crystal & system & theory & remark & ⟨ICOHP⟩ of intact Nb–N back bonds before modification (lifted surface Nb bearing 5 added F) [eV] & average ICOHP of the intact Nb–N back bonds after modification for a lifted surface Nb atom bonded to 5 added F [eV] \\
\hline
NbN(100), bare before modification, with each of 5.2 N per nm² replaced by 3 F & 0.78 nm^2 surface supercell & r2SCAN+rVV10 & a rebuilt layer, which a real surface needn't reach; from a provisional projection; the slab may be too thin & -3.66 & -5.76 \\